## surface reaction SiN(CH3)2* → N(CH3)2* + Si* on the Si-terminated CoSi2(111) surface
rev-vdW-DF2 results
remark: the saddle has no imaginary mode on a rigid slab
N-Si distance in the transition state (breaking bond): 3.06 Å
net Bader charge on the adsorbate in the transition state: -0.44 e
zero-point correction to the forward barrier: -0.04 eV